r²SCAN, against HSE06's band edges run on Sn5W8O22 in P63/m, Ga on Sn's site finished: donor ionization energy ΔED from the conduction band edge = 1.10 eV, acceptor level above the VBM = 1.32 eV, energy separation between the deepest defect level and the nearest band edge = 1.10 eV, defect PL peak position = 0.37 eV, classical barrier for nonradiative carrier capture = 0.04 eV